{"compound": "SiGe5N8", "space_group": "Pm", "system": "+0.8% biaxial strain in the (001) plane", "method": "PET-OMat-S (machine-learned potential)", "mean atomic volume [Å^3/atom]": 12.5}
{"compound": "C", "space_group": "R-3m", "system": "-2% biaxial strain in the (0001) plane", "method": "GFN1-xTB (tight binding)", "E_strain [meV per atom]": 34.09, "avg. in-plane stress (+ = tension) [GPa]": -32.86}